Calculated properties

Rh self-diffusion in the Σ5 (210)[001] symmetric tilt GB of fcc Rh
functional: GGA-PBEsol
remark: the same calculation in r2SCAN missed its lab check
energy required to form a Rh vacancy: 1.29 eV
energy of formation of a Rh self-interstitial: 1.26 eV